Computed values

Within hybrid DFT (HSE06), Al on Hf's site next to Al on Hf's site in monoclinic HfO2 in P21/c (charge -1, spin 1/2, about C1 symmetry, nucleus: O with 1 Al at 1.85 Å and 2 Hf at 2.17 to 2.20 Å, 2.38 Å from the atom with the most spin) (remark: this charge is never the stable one) is found to have an isotropic hyperfine interaction with the oxygen-17 nucleus of -43.6 MHz, an anisotropic part b of the ¹⁷O hyperfine interaction (A∥ = a_iso + 2b) of -31.7 MHz, a ¹⁷O quadrupole coupling constant of -2.72 MHz, an EFG asymmetry parameter η of 0.56, a net spin within the atom's Voronoi cell of 0.187 electrons and a PAW-sphere s spin population of the atom of 0.007 electrons. Within PBEsol on HSE06 geometries, a defect pair of a zinc dopant on an aluminum site and a nitrogen dopant on an oxygen site (Zn_{Al}–N_{O}) in alpha-Al2O3 in R-3c (charge 0, spin 1, about C1 symmetry, nucleus: O with 4 Al at 1.86 to 1.99 Å, 2.61 Å from the atom with the most spin) is found to have an isotropic hyperfine interaction with the oxygen-17 nucleus of -4.48 MHz, an anisotropic part b of the ¹⁷O hyperfine interaction (A∥ = a_iso + 2b) of -5.06 MHz, a ¹⁷O quadrupole coupling constant of 1.77 MHz and a net spin within the atom's Voronoi cell of 0.058 electrons. A defect pair of a tantalum dopant on a zirconium site and a gallium dopant on a zirconium site (Ta_{Zr}–Ga_{Zr}) in monoclinic ZrO2 in P21/c (charge -1, spin 1/2, about C1 symmetry, nucleus: O with 1 Ga at 2.07 Å, 2 Zr at 2.17 to 2.42 Å and 1 Ta at 2.22 Å, 2.22 Å from the atom with the most spin) was studied in PBEsol on HSE06 geometries, where its isotropic hyperfine interaction with the oxygen-17 nucleus equals -0.33 MHz, its anisotropic part b of the ¹⁷O hyperfine interaction (A∥ = a_iso + 2b) equals -2.81 MHz, its ¹⁷O quadrupole coupling constant equals -2.41 MHz and its net spin within the atom's Voronoi cell equals 0.027 electrons. Within PBEsol on HSE06 geometries, a defect pair of a zirconium dopant on a gallium site and a lithium dopant on a gallium site (Zr_{Ga}–Li_{Ga}) in β-Ga2O3 (charge +1, spin 1, on the Ga site with 4 O at a mean 1.84 Å and the Ga site with 6 O at a mean 2.00 Å, about C1 symmetry, nucleus: O with 1 Li at 1.95 Å and 2 Ga at 2.01 to 2.02 Å, with the most spin) is found to have an isotropic hyperfine interaction with the oxygen-17 nucleus of -12.2 MHz, an anisotropic part b of the ¹⁷O hyperfine interaction (A∥ = a_iso + 2b) of -48.1 MHz, a ¹⁷O quadrupole coupling constant of -9.07 MHz and a net spin within the atom's Voronoi cell of 0.691 electrons. Within PBEsol on HSE06 geometries, Pt on Hf's site in HfZrO4 in Pc (polar orthorhombic phase, Hf and Zr in alternate (001) planes, charge -1, spin 1/2, about C1 symmetry, nucleus: O with 1 Hf at 2.03 Å and 2 Zr at 2.03 to 2.13 Å, 2.81 Å from the atom with the most spin) is found to have an isotropic hyperfine interaction with the oxygen-17 nucleus of -14.9 MHz, an anisotropic part b of the ¹⁷O hyperfine interaction (A∥ = a_iso + 2b) of -3.02 MHz, a ¹⁷O quadrupole coupling constant of 0.88 MHz and a net spin within the atom's Voronoi cell of 0.026 electrons. A defect pair of an oxygen vacancy defect and a titanium dopant on a magnesium site (v_{O}–Ti_{Mg}) in periclase (MgO) (charge 0, spin 1, about C4v symmetry, nucleus: O with 6 Mg at 2.10 to 2.11 Å, 4.59 Å from the atom with the most spin, mean of 4 alike) was studied in DD-PBE0 on HSE06 geometries, where its isotropic hyperfine interaction with the oxygen-17 nucleus equals 2.51 MHz, its anisotropic part b of the ¹⁷O hyperfine interaction (A∥ = a_iso + 2b) equals 0.16 MHz, its ¹⁷O quadrupole coupling constant equals -0.13 MHz and its net spin within the atom's Voronoi cell equals -0.004 electrons. Within DD-PBE0 on HSE06 geometries, a defect pair of lithium in an interstitial position and a boron dopant on a silicon site (Li_{i}–B_{Si}) in low quartz (SiO2) (charge +1, spin 1/2, about C1 symmetry, nucleus: O with 2 Si at 1.60 to 1.63 Å, 2.51 Å from the atom with the most spin) is found to have an isotropic hyperfine interaction with the oxygen-17 nucleus of -6.55 MHz, an anisotropic part b of the ¹⁷O hyperfine interaction (A∥ = a_iso + 2b) of -9.44 MHz, a ¹⁷O quadrupole coupling constant of -5.47 MHz and a net spin within the atom's Voronoi cell of 0.046 electrons.